Simulation summary

crystal, symmetry, case, functional, remark, result
2H-AlN, -, "Mg_Al–O_N, charge +1, spin 1/2, about Cs symmetry, nucleus: Al with 4 N at 1.87 to 1.91 Å, 1.91 Å from the atom with the most spin, mean of 2 alike", r2SCAN on HSE06 geometries, -, quadrupole coupling eQVzz/h of ²⁷Al 4.84 MHz; net spin on the atom (in its Voronoi cell) -0.004 electrons
OH-terminated m-ZrO2(-111) (4.5 bridging OH nm⁻²), -, "Hf atom (bonded to 3 N and 2 C, and to 2 O of the surface) of intact adsorbed HfCp(NMe2)3, adsorption density 0.75 nm⁻²", PBEsol ΔSCF on r2SCAN+rVV10 geometries, "not checked against measurements; partly dissociated, with a bond stretched by over 18%; at best metastable, as a reacted form is lower; a bond of the surface opens; less sure for a transition metal in a compound", core-level Hf 4f7/2 binding-energy shift (relative to Hf bonded to 3 N and 5 C in gaseous HfCp(NMe2)3) 0.17 eV
CuAu-type In0.5Ga0.5As, -, "S_As–V_Ga, In and Ga in alternate (001) planes (the real alloy is mostly random), charge -2, Cs symmetry, local vibrational mode: the 2nd highest of 2", DFT (r2SCAN), -, isotope shift of the harmonic wavenumber (³⁴S in place of ³²S at the defect's S) -7.1 cm-1
diamond cubic Si, -, "Bi_Si–Pt_Si, total magnetic moment 0 μB for q = +1 and 1 μB for q = 0", DFT (r2SCAN), the spin is unsure; this method missed its lab check, transition level above valence band (+1/0) 0.33 eV; transition level below conduction band (+1/0) 0.45 eV
α-cristobalite SiO2(101) surface with 4.9 single silanol groups/nm², -, "reaction In-O-H* + Ti(OMe)4 → In-O-Ti(OMe)3* + MeOH (next cycle's ligand exchange; following O-H* + InMe3 → O-InMe2* + CH4 and then O-InMe2* + H2O → O-InMe(OH)* + CH4 and then O-InMe(OH)* + H2O → O-In(OH)2* + CH4; the grafted In is bonded to one O and one OH of the surface), A_cell = 1.63 nm²", transition-state theory on HSE06-D3(BJ)//r2SCAN+rVV10, r2SCAN+rVV10 missed its lab check on barriers; the products lie above the transition state; the starting surface has a lower form, "log10 of the rate constant of crossing the barrier in s⁻¹ (from the adsorbed state, 100 °C) 1.1; log10 of the rate constant of crossing the barrier in s⁻¹ (from the adsorbed state, 200 °C) 3.7; log10 of the rate constant of crossing the barrier in s⁻¹ (from the adsorbed state, 300 °C) 5.3; log10 of the rate constant of crossing the barrier in s⁻¹ (from the adsorbed state, 400 °C) 6.5"
"initially bare Si0.5Ge0.5(100), with buckled dimers (p(2×2)), after adsorbing 6.5 O per nm²", -, 1.23 nm² cell, rev-vdW-DF2//r2SCAN+rVV10, "a rebuilt layer, which a real surface needn't reach; one random arrangement of the alloy; r2SCAN+rVV10 missed its lab check on level shifts", shift of the vacuum level from the unmodified surface (against the potential deep in the slab) -0.41 eV
α-Al2O3, R-3c, "Mg on Al's site next to Y on Al's site, charge +1, spin 1, about C1 symmetry, nucleus: Y with 8 O at 2.07 to 3.04 Å, part of the defect, 3.11 Å from the atom with the most spin", hybrid DFT (HSE06), the isotropic part lacks core polarization, principal ⁸⁹Y hyperfine value (smallest in size) -6.15 MHz; principal ⁸⁹Y hyperfine value (middle in size) -6.18 MHz; principal ⁸⁹Y hyperfine value (largest in size) -13.0 MHz
the aqueous cleavage of the Mo-O bond of MoO2(OH)-OMoO2OH (a cluster model of MoO3) by water, -, "3 further explicit waters, in pure water, hydrolysis", ωB97M-V/SMD//B3LYP-D4, "this method missed its lab check; the change with temperature is unreliable; the metal has fewer neighbors than in many solids, so may react far more easily than its film; the metal may hold too few waters; ωB97M-V's barriers on metals are below measured ones; forms with a further bridge, which can be much lower, were left out", "Gibbs energy barrier at 80 °C (largest rise from the reactants or any minimum reached first) 36.4 kJ/mol; log10 of the Eyring rate per bond in s⁻¹ (80 °C, in pure water) 7.5; Gibbs energy barrier at 160 °C (largest rise from the reactants or any minimum reached first) 51.8 kJ/mol; log10 of the Eyring rate per bond in s⁻¹ (160 °C, in pure water) 6.7"
β-Si3N4(0001) with 6.0 NH2 and 6.0 NH per nm², -, "band of the C-O stretch of CO bonded to Ru (the higher in wavenumber of 2 such; one mode per cell) at the reacting site after the step Ru(chd)(CO)3 → Ru(chd)(CO)2* + CO (chd = 1,3-cyclohexadiene), 1.5 nm² cell", DFT (PBEsol), the product may have lower forms, mean length of the stretching bonds 1.169 Å
shorted capacitor of wurtzite Al0.67Sc0.33N (0001) on Pt(111) and under Zr-ended ZrN(111), -, "8 cation planes thick, ordered alloy with zigzag chains of the rarer cation, fcc Pt and rock-salt ZrN strained to fit the film, abrupt single-domain model, polarized away from the top interface", r2SCAN+rVV10, not checked against measurements, out-of-plane electric field in the film (negative if it opposes the polarization) 7.2 MV/cm
Nb2N, No. 162, "Ge_N, lowest-energy inequivalent site, rich limits bounded by the elemental phases or spontaneous vacancy formation, competing compounds not considered", PBEsol on r2SCAN geometries, not checked against measurements, "solution energy (Nb-rich, Ge from bulk Ge) 2.45 eV; solution energy (N-rich, Ge from bulk Ge) 5.66 eV"
Si–N bond cleavage by H3PO4 together with H3O⁺ in the silicon nitride cluster model Si(NH2)2(OH)-NH2 in aqueous solution, -, "with 3 extra water molecules treated explicitly, 1 mol L⁻¹ preassembled etchant, via an associative pathway", ωB97M-V/SMD//B3LYP-D4, "this method missed its lab check; in ωB97M-V/SMD it lies below a neighboring minimum, so is no barrier from that side", "Gibbs energy of the fourth transition state relative to the separated reactants (H transfer, 25 °C) -124.9 kJ/mol"
Ta5N6, No. 193, Mn_N, RPBE on r2SCAN geometries, a structure wasn't relaxed in its final electronic state, magnetic moment of Mn 0.96 μB
ZrSi2, No. 63, "vacancy-mediated zinc diffusion, substitutional on the Si site, bound to V_Si, lattice parameters c < a < b", DFT (r2SCAN), -, Bader charge of Zn (at the transition state) -0.54 e; magnetic moment of Zn (at the transition state) 0 μB; relaxation volume (at the transition state) 1.1 Å³; shortest Zn-Si distance (at the transition state) 2.39 Å; shortest Zn-Zr distance (at the transition state) 2.74 Å
Na-doped Σ5 (310)[001] symmetric tilt grain boundary of bcc Mo, -, solute coverage of one atom per 0.78 nm², DFT (PBEsol), only its sign in r2SCAN was checked against measurements, Rice-Wang change in the work of separation per solute atom (negative if embrittling) (solute at its most stable site on either fracture surface) -3.61 eV
the gas-phase protolysis Pt(MeCp)(CH3)2(NH2) + NH3 → Pt(MeCp)(CH3)(NH2)2 + CH4, -, -, transition-state theory with Eckart tunneling on PBE0-D3(BJ)//ωB97X-D3(BJ), the same calculation in ωB97M-V missed its lab check on rates, "log10 of the rate constant in cm³ molecule⁻¹ s⁻¹ (100 °C, high-pressure limit) -36.7; log10 of the rate constant in cm³ molecule⁻¹ s⁻¹ (200 °C, high-pressure limit) -32.0; log10 of the rate constant in cm³ molecule⁻¹ s⁻¹ (300 °C, high-pressure limit) -28.8; log10 of the rate constant in cm³ molecule⁻¹ s⁻¹ (400 °C, high-pressure limit) -26.5"